| compound | symmetry | system | functional | result |
|---|---|---|---|---|
| CaNb2O6 | C2/m, no. 12 | (10-1) surface, terminated by O over O and NbO | r²SCAN | change in distance of the outermost O atoms from the slab midplane on relaxation -0.04 Å |
| Mg2(BO3)F | Pnma, no. 62 | (110) surface, terminated by a half-occupied layer of O2F2 over Mg | r²SCAN | change in distance of the outermost O atoms from the slab midplane on relaxation 0.07 Å; change in distance of the outermost F atoms from the slab midplane on relaxation 0.26 Å |